Computed values

crystal; space group; method; remark; result
rhombohedral AlIn2ScO6; R3; r2SCAN; signs depend on the cell's orientation; "piezoelectric matrix element e11 (stress-charge form) -0.01 C/m2; piezoelectric matrix element e14 (stress-charge form) -0.09 C/m2; piezoelectric matrix element e15 (stress-charge form) -0.28 C/m2; piezoelectric matrix element e22 (stress-charge form) -0.02 C/m2; piezoelectric matrix element e31 (stress-charge form) -0.37 C/m2; piezoelectric matrix element e33 (stress-charge form) -1.55 C/m2"
cubic ordered In0.75Al0.25P; P-43m; r2SCAN; signs depend on the cell's orientation; piezoelectric matrix element e14 (stress-charge form) 0.02 C/m2
monoclinic VOF; P21; r²SCAN+U and HSE06; signs depend on the cell's orientation; "piezoelectric matrix element e34 (stress-charge form) -0.80 C/m2; piezoelectric matrix element e36 (stress-charge form) -0.10 C/m2"
GeO2; C2; r2SCAN; signs depend on the cell's orientation; "piezoelectric matrix element e14 (stress-charge form) -0.16 C/m2; piezoelectric matrix element e16 (stress-charge form) -0.07 C/m2; piezoelectric matrix element e21 (stress-charge form) 0.06 C/m2; piezoelectric matrix element e22 (stress-charge form) -0.15 C/m2; piezoelectric matrix element e23 (stress-charge form) 0.07 C/m2; piezoelectric matrix element e25 (stress-charge form) 0.04 C/m2"